LDA run on TaNb2Mo5 intermetallic (I4/mmm) finished: DOS within ~0.2 eV of EF = 0.514 states/eV per atom
HSE run on sodium gold iodide (Na3Au2I) (P4/mmm) finished: DOS within ~0.2 eV of EF = 0.108 states/eV per atom
HSE run on barium magnesium gold silicide (BaMgAu2Si2) (P-3m1) finished: DOS within ~0.2 eV of EF = 0.372 states/eV per atom
SOGGA run on LaZn4In intermetallic (Cmmm) finished: DOS within ~0.2 eV of EF = 0.324 states/eV per atom
HSE run on BaNi2SbAs (I4mm) finished: DOS within ~0.2 eV of EF = 0.467 states/eV per atom
HSE run on CuAl7 intermetallic (P4/mmm) (remark: doubtful) finished: DOS within ~0.2 eV of EF = 0.314 states/eV per atom
TPSS run on V2NSb (P63/mmc) finished: DOS within ~0.2 eV of EF = 1.150 states/eV per atom
r²SCAN run on Hf2GaSb3 (P-4m2), on the lattice of Hf2SnSb3 finished: DOS within ~0.2 eV of EF = 0.422 states/eV per atom, isotropically averaged Drude plasma energy = 3.689 eV, in-plane Drude plasma frequency = 4.225 eV, ρ × λ (directional average) = 21.67 10⁻¹⁶ Ω m², basal-plane resistivity scaling figure of merit (ρ0λ) = 16.61 10⁻¹⁶ Ω m²